First-principles data

Within r2SCAN, the I_i defect in cubic trinickel aluminide (Ni3Al) (Pm-3m, cubic) (most stable site, I takes a site of Al and pushes that atom out, I next to 12 Ni, one Al atom moved from its own site to a site of Ni, host Ni displaced off the lattice sites) (remark: run without spin, though r2SCAN would give the crystal moments) is found to have an I vibrational energy ħω (lowest of three modes, frozen host lattice) of 18 meV, an I vibrational energy ħω (middle of three modes, frozen host lattice) of 19 meV and an energy of the highest of the three local vibrational modes of I in a frozen host lattice of 27 meV.